First-principles data

Task: estimate the HSE06 result for InScCdSe4 (space group P222) (remark: doubtful: it includes the strain energy of another functional's geometry).
Answer: energy of mixing from CdIn2Se4 and CdSc2Se4 in the P-42m structure 8.888 meV/atom